## Ca₂MgBiSb (Cmc2₁, No. 36)
r2SCAN + spin-orbit coupling results
remark: The undoped crystal's own electrons and holes change the coefficient by 10 μV/K or more up to 10¹⁹ per cm³ at 600 K and up to 10¹⁹ at 900 K, and the second set's often at heavier doping and lower temperature too. Those values hang on the gap, and on giving electrons and holes the same relaxation time. r2SCAN usually makes a gap too narrow. HSE06 gives these bands a gap of 0.35 eV
undoped Seebeck coefficient (c, 300 K): 405 μV/K
undoped Seebeck coefficient (c, 600 K): 231 μV/K
undoped Seebeck coefficient (c, 900 K): 169 μV/K